formula  symmetry  method  result
Cr$_{6}$NiPt  Pm$\bar{3}$, No. 200  DFT-r2SCAN  density ρ 8.95 g/cc; energy relative to the most stable decomposition products 128 meV per atom; crystal binding energy relative to isolated atoms 3.90 eV atom⁻¹; total DOS at the Fermi energy 0.62 per eV per atom
Mg$_{3}$Au$_{2}$In$_{3}$Ga  I4mm, No. 107  DFT-PBE  B$_{0}$ 48 GPa
ordered TbSe$_{0.5}$S$_{1.5}$  Cc, No. 9  DFT-r2SCAN  average volume per atom 21.2 A^3/atom
CsMnF$_{4}$  P3, No. 143  r2SCAN+U  E$_{form}$ -2.94 eV atom⁻¹
MnVO(PO$_{4}$)  C2/c, No. 15  r2SCAN+U  density ρ 3.95 g/cc
Ba$_{2}$ClF$_{3}$  P4mm, No. 99  r2SCAN+rVV10  density ρ 4.87 g/cc; energy relative to the most stable decomposition products 96 meV per atom; crystal binding energy relative to isolated atoms 5.28 eV atom⁻¹
W2Mn3B5  Cmcm  DFT-r2SCAN  average volume per atom 9.4 A^3/atom
pyroxene NaGe$_{2}$VO$_{6}$  -  r2SCAN+U  E$_{form}$ -2.14 eV atom⁻¹